First-principles data

Task: estimate the transition-state theory on RPBE with r²SCAN+rVV10's prefactor result for an Ir monomer at a B step, the kind with triangular microfacets, on Ir(111) (remark: the same calculation in r2SCAN+rVV10 missed its lab check on barriers).
Answer: single-path rate of adatom descent at the step via the hopping mechanism at 25 °C 700000 s⁻¹, single-path rate of adatom descent at the step via the hopping mechanism at 100 °C 1.3e+07 s⁻¹, single-path rate of adatom descent at the step via the hopping mechanism at 250 °C 3.9e+08 s⁻¹ and single-path rate of adatom descent at the step via the hopping mechanism at 400 °C 2.5e+09 s⁻¹

Task: estimate the transition-state theory on RPBE with PBEsol's prefactor result for a single Ir atom adsorbed at the B step edge (triangular microfacet) of Ru(0001) (remark: the same calculation in r2SCAN+rVV10 missed its lab check on barriers).
Answer: single-path rate of adatom descent at the step via the hopping mechanism at 25 °C 840000 s⁻¹, single-path rate of adatom descent at the step via the hopping mechanism at 100 °C 1.6e+07 s⁻¹, single-path rate of adatom descent at the step via the hopping mechanism at 250 °C 4.5e+08 s⁻¹ and single-path rate of adatom descent at the step via the hopping mechanism at 400 °C 2.9e+09 s⁻¹

Task: estimate the transition-state theory on r²SCAN+rVV10 result for a single Cu adatom at a B step (with a triangular microfacet), with Ge in every second site of its edge, of Cu(111) (remark: this method missed its lab check on barriers; the added element's arrangement is assumed).
Answer: single-path rate of adatom descent at the step via the hopping mechanism at 25 °C 90000 s⁻¹, single-path rate of adatom descent at the step via the hopping mechanism at 100 °C 2.7e+06 s⁻¹, single-path rate of adatom descent at the step via the hopping mechanism at 250 °C 1.4e+08 s⁻¹ and single-path rate of adatom descent at the step via the hopping mechanism at 400 °C 1.2e+09 s⁻¹

Task: estimate the transition-state theory on r²SCAN+rVV10 with PBEsol's prefactor result for a lone rhodium adatom at an A step on Rh(111) whose edge has zinc in every second site (remark: this method missed its lab check on barriers; the slab's magnetism may be an artefact; the added element's arrangement is assumed).
Answer: single-path rate of adatom descent at the step via the hopping mechanism at 25 °C 0.0015 s⁻¹, single-path rate of adatom descent at the step via the hopping mechanism at 100 °C 1.7 s⁻¹, single-path rate of adatom descent at the step via the hopping mechanism at 250 °C 5200 s⁻¹ and single-path rate of adatom descent at the step via the hopping mechanism at 400 °C 440000 s⁻¹